| formula | symmetry | case | theory | remark | surface energy per unit area [J m⁻²] | expt. |
|---|---|---|---|---|---|---|
| stishovite (SiO2) | P42/mnm | (110) surface, 14.8 Å film | PBEsol | - | 1.36 | SiO2 (amorphous): mean surface energy 0.259 J/m² (296 K, surface in air, HF solution calorimetry) |
| PtCu3 | C2/m | (010) surface, 6.8 Å film | MEAM (force field) | - | 1.70 | - |
| InGaNAs | R3m | (11-20) surface, 7.4 Å film | PW91 | doubtful: it includes the strain energy of another functional's geometry | -0.03 | - |
| β-Si3N4 | P63/m | (0001) surface, 4.4 Å film | PBE | - | 2.81 | Si3N4 (phase not stated): mean surface energy 1.8 J/m² (clean powder) |
| Mn | Fm-3m | (110) surface plane, 8.7 Å film | WC | doubtful: it includes the strain energy of another functional's geometry | 3.32 | - |
| wurtzite GaP | - | (10-10) surface plane, 10.1 Å film | PBE | - | 0.64 | GaP (zinc-blende, F-43m): surface energy 1.9 J/m² ((110) face) |
| Si2CGe | R3m | (11-20) surface plane, 3.5 Å film | WC | doubtful: it includes the strain energy of another functional's geometry | 0.67 | - |
| LuScAlN3 | Imm2 | (010) surface, 9.0 Å film | PET-OMAD-S (machine-learned potential) | - | 0.95 | - |